Computed values

wurtzite gallium mononitride, Zn substitutional on Ga paired with a Zn substitutional on Ga, charge 0, spin 1, about Cs symmetry, nucleus: Ga with 4 N at 1.93 to 1.95 Å, 1.93 Å from the atom with the most spin by PBEsol on HSE06 geometries (remark: probably depends on the cell's size; the sign means little, as η is near 1) => quadrupole coupling eQVzz/h of ⁶⁹Ga 4.59 MHz
beta-gallia in C2/m, #12, Re substitutional on Ga, charge +3, spin 1/2, on the Ga site with 6 O at a mean 2.00 Å, about Cs symmetry, nucleus: Ga with 4 O at 1.81 to 1.92 Å, 3.42 Å from the atom with the most spin, mean of 2 alike by DD-PBE0 on HSE06 geometries => quadrupole coupling eQVzz/h of ⁶⁹Ga 37.3 MHz, net spin on the atom (in its Voronoi cell) 0.007 electrons